DFT results

When NbSnS2Se2 (space group P-6m2) (at 1 GPa) is calculated with TASK, the average DOS within approximately ±0.2 eV of the Fermi level is 0.603 states/eV per atom.
We ran optB88-vdW on MgTi5 (space group No. 187) (at 5 GPa) and found that its average DOS within approximately ±0.2 eV of the Fermi level is 1.015 states/eV per atom.
We ran DFT (PBEsol) on IrWO5 (space group Amm2) and found that its average DOS within approximately ±0.2 eV of the Fermi level is 0.239 states/eV per atom.
We ran MS2 on ScAu5 (space group No. 123) (on the lattice of YAu5) and found that its average DOS within approximately ±0.2 eV of the Fermi level is 0.365 states/eV per atom.